DFT results

## Cu₂CdSiS₂Se₂ [Fmm2], Cl_Se, 1/8 substitution
DFT (PBEsol) results
substitution energy: 1.0 eV

## SnZnS₂, In_Zn in a sheet, 1/8 substitution
r2SCAN+D3(BJ)-ATM results
remark: doubtful
ionization energy: 5.2 eV

## Au₁₂Ge [Im3̄]
r2SCAN+SOC results
density of states within about 0.4 eV of the Fermi level: 0.333 states/eV per atom

## AuInBi [P6₃mc]
rev-vdW-DF2 results
density of states within about 0.2 eV of the Fermi level: 0.450 states/eV per atom

## SrAl2S4 [I422]
HSE12 results
volume: 24 Å³/atom

## Zr₃IrRhAuZn₃ [P3], V_Zn⁰, periodic cell with 27 atoms
HSEsol results
density of states within about 0.4 eV of the Fermi level: 0.492 states/eV per atom

## Ca₃Cu₈Ga₃ [P1̄], Cu_Ga⁰ (4-fold site), periodic cell with 28 atoms
HSE12 results
density of states within about 0.4 eV of the Fermi level: 0.301 states/eV per atom

## Ta₃WMo₂(100) surface [Cmmm], 11.5 Å slab
r2SCAN meta-GGA results
mean distance to the nearest neighbour: 2.735 Å
distance between the film's outermost nuclei: 9.302 Å
shortest distance between two atoms: 2.685 Å

## PtTa2S4Se2, Cl substituting for Se in a sheet, 1 in 10
r2SCAN meta-GGA results
density of states within about 0.4 eV of the Fermi level: 0.125 states/eV per atom

## MgScAu₂(110) surface [Fm3̄m], 11.7 Å slab
PET-OMat-S (machine-learned potential) results
surface energy: 1.0 J/m2

## Si₃C [P3̄m1], V_C⁰, supercell size: 32 atoms, chemical potential limit: Si-rich
DFT (PBEsol) results
defect formation energy: -0.2 eV

## GeSe₂ [I4̄2d], V_Se⁰, supercell size: 30 atoms, chemical potential limit: Ge-rich
AM05 results
remark: doubtful: it includes the strain energy of another functional's geometry
defect formation energy: 0.8 eV

## ScZr₄In₅(101) surface [P4/mmm], 9.3 Å slab
HSE06 hybrid DFT results
calculated band gap: 0.0 eV

## ZrTi2TaN4 [P2/m], Bi substituting for Ta, 1 in 4
r2SCAN meta-GGA results
lattice constant a: 5.394 Å
lattice constant b: 3.125 Å
lattice constant c: 5.416 Å
mean distance from the doped site to its 6 nearest neighbours: 2.358 Å
change in volume per atom: 3.422 %

## Ba₂CuO₃ [Immm], H_O (next to 2 Cu), 1/15 substitution
HSE06 hybrid DFT results
remark: doubtful: the cells may differ in a second way, such as a distortion that only some of them made, so their differences needn't come from the stated change
substitution energy: 1.6 eV

## LaYSeS [R3m]
PET-OMat-S (machine-learned potential) results
volume: 25 Å³/atom

## AlSiO₃, slab cut parallel to the (101̄0) plane, ~8 Å thick, indexed on the ordered crystal's axes, outermost O replaced by S
rVV10 results
electron affinity: 2.8 eV

## Pt₅Cu₃ [R3̄m]
DFT (PBEsol) results
energy of formation: -0.1 eV/atom

## La₃ScO₆(010) surface [Amm2], 9.3 Å slab
r2SCAN meta-GGA results
surface energy: 1.5 J/m2

## ScIn2N3 [P3m1], (11-20) surface, 7.0 Å film
PET-MAD-S 1.6 (machine-learned potential) results
surface energy: 1.5 J/m2

## MgAu₆Ag [P6̄m2], Cd_Au (site 2 of 2), 1/18 substitution
optB86b-vdW results
remark: doubtful: it includes the strain energy of another functional's geometry
substitution energy: 0.0 eV

## Rb₄Cu₃AuO₈ [Cm]
r2SCAN meta-GGA results
remark: doubtful
hole mass (harmonic mean over directions): 2.494 m_e

## BaZn₂Bi₂(101̄1) surface [P3̄m1], 3.6 Å slab
HSE06 hybrid DFT results
remark: doubtful: it includes the strain energy of another functional's geometry
surface energy: 0.3 J/m2

## ordered Hf₀.₆Zr₀.₄S₁.₂Te₀.₈ [P1], V_S⁰ (site 4 of 6), periodic cell with 30 atoms
HSE06+D3(BJ) results
density of states within about 0.4 eV of the Fermi level: 0.311 states/eV per atom